DFT results

| formula | space group | case | method | remark | result |
|---|---|---|---|---|---|
| Al2BP2As | I-4m2 | - | DFT-PBEsol | - | lattice parameter a 3.639 Å; lattice parameter c 16.28 Å |
| AlNi5 | Cmmm | substitutional Zn impurity at the Al site, substituted fraction x = 1/6 | DFT-HSE06 | doubtful: it includes the strain energy of another functional's geometry | substitutional energy 1.29 eV |